formula  space group  theory  energy of formation [eV/atom]
BiSe2  C2/m  PET-OMAD-S+D3(BJ) (machine-learned potential)  -0.31